Calculations on Hf(NH)I₂* on Hf/N-terminated HfN(100) with rev-vdW-DF2 (remark: the program warned about an electronic state) yield a N–H bond distance in the adsorbate of 1.02 angstrom.